DFT results

Calculations on BiIn3Se6 [P2_1/m] with PBEsol yield a mean electron effective mass of 0.25 m_e.
With r2SCAN, we obtain for RbICl6 [R-3m] (remark: doubtful) a mean electron effective mass of 0.64 m_e.
Calculations on ordered Cd0.8Zn0.2Te [Cm] with rev-vdW-DF2 yield a mean electron effective mass of 0.05 m_e.
Calculations on NiRe2O8 [P-3m1] with vdW-DF2 (remark: doubtful) yield a mean electron effective mass of 5.36 m_e.
Calculations on LiBa3SrBi3O12 [R-3m] with PBEsol yield a mean electron effective mass of 0.27 m_e.
Calculations on BaTiV2O8 [C2/m] with r2SCAN yield a mean electron effective mass of 1.12 m_e.
Calculations on magnesium tin nitride [Pna2_1] with PBEsol yield a mean electron effective mass of 0.15 m_e.
With PBEsol, we obtain for YSiO [R-3m] (remark: doubtful) a mean electron effective mass of 0.72 m_e.
With r2SCAN+D4, we obtain for Lu4SO7 [Cm] a mean electron effective mass of 1.77 m_e.
With HSE06, we obtain for CaMgZn2Se4 [Amm2] a mean electron effective mass of 0.20 m_e.
With N12-SX, we obtain for a freestanding sheet of LaH2I [P-3m1] (2 layers thick) a mean electron effective mass of 0.89 m_e.
With HSE06, we obtain for MgCd2Hf3N6 [P31m] a mean electron effective mass of 0.30 m_e.
With r2SCAN, we obtain for Cs2InBr5 [I4mm] a mean electron effective mass of 0.53 m_e.
With HSE12, we obtain for Rb2TlBr3 [Immm] (remark: doubtful) a mean electron effective mass of 0.62 m_e.
With vdW-DF3-opt1, we obtain for Li2TeCl6 [P-31m] a mean electron effective mass of 1.06 m_e.
With HLE16, we obtain for Rb2SrZn2SeS3 [Cm] a mean electron effective mass of 0.45 m_e.